DFT results

Within r2SCANh, Ba2 Hf1 O4 in I4/mmm, no. 139 is found to have an ion-clamped dielectric constant of 3.91, a frequency of the softest optical mode at the Brillouin-zone center of 87 cm⁻¹ and a highest zone-centre phonon wavenumber with the longitudinal-optical (LO) correction of 649 cm⁻¹. Mg2CdS3 in Fdd2 was studied in r2SCAN meta-GGA, where its ion-clamped dielectric constant equals 4.25, its frequency of the softest optical mode at the Brillouin-zone center equals 43 cm⁻¹, its highest zone-centre phonon wavenumber with the longitudinal-optical (LO) correction equals 407 cm⁻¹ and its mean infrared-active phonon frequency equals 255 cm⁻¹. Ge1 O5 Sr3 in I4/mcm, no. 140 was studied in r2SCAN0, where its ion-clamped dielectric constant equals 3.17, its frequency of the softest optical mode at the Brillouin-zone center equals -43 cm⁻¹ and its highest zone-centre phonon wavenumber with the longitudinal-optical (LO) correction equals 862 cm⁻¹. Within HSE06 hybrid DFT, N2 Na1 Ta1 in R-3m, no. 166 is found to have an ion-clamped dielectric constant of 6.97, a frequency of the softest optical mode at the Brillouin-zone center of -57 cm⁻¹ and a highest zone-centre phonon wavenumber with the longitudinal-optical (LO) correction of 689 cm⁻¹.